Calculated properties

Formula	Symmetry	Case	observed	Method	Result
tetragonal CoSiY	P4/nmm, tetragonal	(001) surface plane	-	r²SCAN	specific surface energy 0.75 J m⁻²
tetragonal At6CdFr2Sr	I4/m, tetragonal	(211) surface plane	-	r²SCAN+rVV10	specific surface energy 0.25 J m⁻²
hexagonal NiSb2Sc3Zr3	P-62m, hexagonal	-	-	PBEsol	shear modulus 53 GPa; E-modulus 135 GPa
rhombohedral Mg3N2	R-3c, rhombohedral	-	Mg3N2 (Ia-3): formation enthalpy = -461.2 kJ/mol (298 K)	a learned potential, on a structure that the potential relaxed and DFT didn't	mean atomic volume of the structure optimised with a machine-learned potential and not with DFT 11.91 Å^3/atom; energy of formation ΔEf from a machine-learned interatomic potential at the geometry optimized with that potential rather than DFT -0.845 eV/atom; ML-potential decomposition energy (negative if stable, structure relaxed by the potential and not by DFT) 57 meV/atom
trigonal CrGaGeS5	P3m1, trigonal	-	-	r²SCAN+rVV10	formation energy from the elements -0.56 eV/atom
tetragonal BeMgO8Se2	P-4, tetragonal	-	-	r²SCAN	crystallographic density Dx 2.92 g/cm^3; energy relative to the most stable decomposition products 53 meV/atom; atomization energy per atom 4.22 eV/atom
tetragonal Ca3Mn8NaSi8	P4/mmm, tetragonal	-	-	r²SCAN	total magnetic moment per atom 0.00 μB per atom
tetragonal BeCoCu	P4/mmm, tetragonal	(100) surface plane	-	PBEsol	specific surface energy 2.40 J m⁻²
hexagonal Fe4NbW	P63mc, hexagonal	-	-	r²SCAN	shear modulus 113 GPa; E-modulus 284 GPa
monoclinic Gd2O5V	C2/c, monoclinic	-	-	r²SCAN+U	formation energy from the elements -3.33 eV/atom
zinc-blende FeN	F-43m	double counting: fixed, bands: r2scan, kelvin: 600	-	r²SCAN+DMFT at 600 K with a fixed double counting, paramagnetic	charge gap of the paramagnetic DMFT solution 0.0 eV; mass renormalisation factor within DMFT 1.26; DMFT electronic specific heat coefficient per formula unit 3.2 mJ/(mol K²); largest screened local moment along one axis from paramagnetic DMFT 0.13 Bohr magnetons; highest DMFT-calculated instantaneous local moment along the quantization axis 1.66 Bohr magnetons
CaTiO3	R-3	-	-	B3LYP	total magnetic moment per atom 0.00 μB per atom
SrMo2O5	R3m	-	-	r²SCAN	formation energy from the elements -2.45 eV/atom
V2O5	P21/m	no spin	V2O5 (Pmmn): bulk modulus = 50 GPa	r²SCAN+U+rVV10	compression modulus 53 GPa
MnInGaAlO6	Pna21	-	-	r²SCAN	maximum local magnetic moment 3.09 Bohr magnetons; magnetization 0.00 T; ferromagnetic stabilization energy relative to the lowest competing magnetic order -11 meV per magnetic atom
trigonal AuSe2	P-3m1, trigonal	-	-	optB86b-vdW	V/N 20.9 Å^3/atom
cubic AsCa3N	Pm-3m, cubic	-	-	r²SCAN+rVV10	shear modulus 58 GPa; E-modulus 136 GPa
zinc-blende MnN	F-43m, cubic	-	-	PBEsol	formation energy from the elements -0.41 eV/atom
triclinic Cd2H4KMnO8	P-1, triclinic	-	-	r²SCAN	total magnetic moment per atom 0.00 μB per atom
brownmillerite Fe2O5Sr2	Pbcm, orthorhombic	-	-	r²SCAN+U	energy gain of the lowest magnetic state found (collinear or noncollinear) over the trial's own order 0.0 meV per magnetic atom; energy lowering due to spin noncollinearity with the structure frozen 0.0 meV per magnetic atom; E(lowest collinear) − E(noncollinear) 0.0 meV per magnetic atom; stabilisation energy of non-coplanar magnetic order with respect to the lowest-energy planar or collinear order 0.0 meV per magnetic atom; energy of the FM state above the lowest magnetic order (collinear or noncollinear) 238 meV per magnetic atom; net magnetization μ₀M with unconstrained spin directions 0.00 T
orthorhombic O6SbScTi	P21212, orthorhombic	-	-	r²SCAN+rVV10	total magnetic moment per atom 0.00 μB per atom
tetragonal O4TcTi	I41md, tetragonal	-	-	r²SCAN	largest altermagnetic band splitting 0.63 eV; average altermagnetic spin splitting 0.138 eV; energy of the lowest non-altermagnetic order relative to the lowest altermagnetic order 3.9 meV per magnetic atom
CoPd7Be8	Pm-3m	-	-	r²SCAN	compression modulus 187 GPa
orthorhombic Al8Fe3	Cmcm, orthorhombic	-	-	r²SCAN	formation energy from the elements -0.21 eV/atom